Computed values

| compound | symmetry | system | functional | remark | result |
|---|---|---|---|---|---|
| O6RuSr2Ti | P4/mbm | biaxial ε∥ = -2%, (001) plane | SevenNet-l3i5 (machine-learned potential) | - | energy relative to the unstrained cell 8.374 meV/atom; mean in-plane stress, positive in tension -5.514 GPa |
| orthorhombic GeNi2 | - | +4.5% [010]/[001] shear strain | GGA-PBE | - | energy relative to the unstrained cell 2.540 meV/atom; shear stress 1.585 GPa |
| ordered InSe0.5S0.5 | R3m | +1.5% uniaxial deformation along [0001], cell otherwise fixed | PBE+D3(BJ) | - | energy relative to the unstrained cell 0.569 meV/atom; uniaxial stress, positive in tension 0.465 GPa |
| In3Ru | P42/mnm | +3% uniaxial deformation along [110], cell otherwise fixed | GGA-PBE | - | energy relative to the unstrained cell 9.322 meV/atom; uniaxial stress, positive in tension 4.224 GPa |
| CuGa5Se8 | P-42m | -1.2% [110] uniaxial strain | GGA-PBEsol | - | energy relative to the unstrained cell 0.893 meV/atom; uniaxial stress, positive in tension -0.997 GPa |
| CuPd3 | Cmmm | biaxial ε∥ = -1.6%, (001) plane | GGA-PBEsol | doubtful | energy relative to the unstrained cell 7.154 meV/atom |
| C5Ti4W | R-3m | +1% [0001] uniaxial strain | GFN1-xTB (tight binding) | - | energy relative to the unstrained cell 1.039 meV/atom; uniaxial stress, positive in tension 3.339 GPa |
| Ge2HfO8Zr | I-4 | +3% biaxial strain in (001), no Poisson relaxation | SevenNet-l3i5+D3(BJ) (machine-learned potential) | - | energy relative to the unstrained cell 31.29 meV/atom; mean in-plane stress, positive in tension 14.94 GPa |
| Al9Nb3Ti4 | P4/mmm | biaxial ε∥ = -3%, (001) plane | revTPSS | doubtful | energy relative to the unstrained cell 22.98 meV/atom |
| Ge2PbSn | Pmn21 | -3% biaxial strain in (001), no Poisson relaxation | r2SCAN meta-GGA | doubtful | energy relative to the unstrained cell 21.26 meV/atom |
| BiTe | P-3m1 | +1.5% shear strain between [0001] and [1-100] | MACE-MPA-0+D3(BJ) (machine-learned potential) | - | energy relative to the unstrained cell 0.648 meV/atom; shear stress 0.406 GPa |
| GeS | - | nanosheet, uniaxial strain εyy = +1.2%, y in-plane and ⊥ shortest lattice vector | DFT-LDA | - | energy relative to the unstrained cell 0.157 meV/atom; uniaxial stress, positive in tension 0.108 N/m |
| Te2Zr | - | nanosheet, uniaxial Δa/a0 = -0.5%, with a the shortest lattice vector | CHGNet 0.3.0 (machine-learned potential) | - | energy relative to the unstrained cell 0.038 meV/atom; uniaxial stress, positive in tension -0.057 N/m |
| InN4ScY2 | C2/m | -1.2% [001] uniaxial strain | PET-MAD-S 1.6+D3(BJ) (machine-learned potential) | - | energy relative to the unstrained cell 1.635 meV/atom; uniaxial stress, positive in tension -3.323 GPa |
| berlinite AlPO4 | P3121 | +3.6% shear strain between [1-100] and [11-20] | GGA-PBE | - | energy relative to the unstrained cell 1.786 meV/atom; shear stress 1.134 GPa |
| beta-Br4Ge | - | biaxial ε∥ = +4.5%, (001) plane | DFT-LDA | - | energy relative to the unstrained cell 6.445 meV/atom; mean in-plane stress, positive in tension 0.632 GPa |
| CuAu-ordered AlGaAs2 | P-4m2 | +1% uniaxial strain along [100], other dimensions held | GFN1-xTB (tight binding) | - | energy relative to the unstrained cell 0.737 meV/atom; uniaxial stress, positive in tension 1.027 GPa |
| ordered Zr0.5Ti0.5Ge | Pmma | biaxial ε∥ = -2%, (001) plane | MACE-MPA-0 (machine-learned potential) | doubtful | energy relative to the unstrained cell 14.82 meV/atom; mean in-plane stress, positive in tension -7.031 GPa |
| Mo2W | P-3m1 | +2.4% [0001] uniaxial strain | EAM (force field) | - | energy relative to the unstrained cell 8.769 meV/atom; uniaxial stress, positive in tension 7.252 GPa |
| natrite (CNa2O3) | - | biaxial ε∥ = -1.2%, (001) plane | DFT-LDA | - | energy relative to the unstrained cell 1.344 meV/atom; mean in-plane stress, positive in tension -1.708 GPa |
| NaPSn | P63mc | biaxial ε∥ = +1%, (10-10) plane | PET-OMAD-S (machine-learned potential) | - | energy relative to the unstrained cell 0.992 meV/atom; mean in-plane stress, positive in tension 0.622 GPa |
| SrBaRu2O6 | P4/mmm | -1.5% biaxial strain in the (001) plane | GGA-PBEsol | doubtful | energy relative to the unstrained cell 7.114 meV/atom |
| CdHgTe3Zn | P3m1 | -3.6% biaxial strain in (0001), no Poisson relaxation | GGA-PBEsol | - | energy relative to the unstrained cell 28.36 meV/atom; mean in-plane stress, positive in tension -4.232 GPa |
| Ge2PbSi | P-4m2 | biaxial ε∥ = +0.5%, (001) plane | PET-MAD-S 1.6 (machine-learned potential) | - | energy relative to the unstrained cell 0.370 meV/atom; mean in-plane stress, positive in tension 0.450 GPa |